r2SCAN+rVV10 gives a surface Ge atom (bonded to 2 Ge, and to N of the adsorbate; 0.7 Å below the adsorbate-free surface's top heavy atom) beside reacted NH (inserted into a surface Ge-Ge bond) on bare Ge(100), with buckled dimers (p(2×2)) (coverage 0.78 per nm²) (remark: other products may be lower) a shortest bond length Ge-Ge of 2.43 Å, a longest bond length Ge-Ge of 2.44 Å and a bond length Ge-N (to the adsorbate) of 1.81 Å.